Calculated properties

compound & symmetry & case & theory & remark & result \\
\hline
cubic perovskite STO & - & Ir$_\text{Sr}$ center & DD-RSH-CAM & - & distance from the Ir atom to its nearest neighbour, O (charge +5) 1.75 Å; displacement of the Ir atom from the lattice site (charge +5) 0.99 Å; distance from the Ir atom to its nearest neighbour, O (charge +2) 1.90 Å; displacement of the Ir atom from the lattice site (charge +2) 1.07 Å; distance from the Ir atom to its nearest neighbour, O (charge +1) 1.93 Å; displacement of the Ir atom from the lattice site (charge +1) 1.06 Å \\
hexagonal lanthana & P$\bar{3}$m1 & Ir$_\text{La}$ center & HSE06 hybrid DFT & this charge state isn't settled & distance from the Ir atom to its nearest neighbour, O (charge +1) 1.88 Å; displacement of the Ir atom from the lattice site (charge +1) 1.01 Å; distance from the Ir atom to its nearest neighbour, O (charge 0) 1.87 Å; displacement of the Ir atom from the lattice site (charge 0) 1.09 Å; distance from the Ir atom to its nearest neighbour, O (charge -1) 1.97 Å; displacement of the Ir atom from the lattice site (charge -1) 1.20 Å \\